Calculated properties

## F-terminated m-HfO₂(1̄11) (18.3 F nm⁻²), surface Hf atom (bonded to 3 O and 5 F, and to N of the adsorbate; 1.6 Å below the adsorbate-free surface's top heavy atom) beside intact adsorbed Hf(NMe2)4, adsorbed at a surface density of 0.76 × 10¹⁴ per cm²
PBEsol ΔSCF on r2SCAN+rVV10 geometries results
remark: its lab check passed, but had no case like this; the surface is metastable, as it has a lower form; a bond of the surface opens; less sure for a transition metal in a compound
binding energy offset of the hafnium 4f7/2 photoemission peak from the substrate's own peak: 1.24 eV